First-principles data

Within r2SCAN meta-GGA, GaSb [F$\bar{4}$3m] (under a constant hydrostatic tension of 2 GPa, in tension along [100], other stresses relaxed, stress and strain counted from the hydrostatic state) is found to have a Ga-Sb bond length (most elongated bond of this type) under a tensile strain of 27.5% of 2.899 Å, a Ga-Sb bond length (most elongated bond of this type) under a tensile strain of 30% of 2.920 Å, a Ga-Sb bond length (most elongated bond of this type) under a tensile strain of 32.5% of 2.939 Å and a Ga-Sb bond length (most elongated bond of this type) under a tensile strain of 35% of 2.950 Å.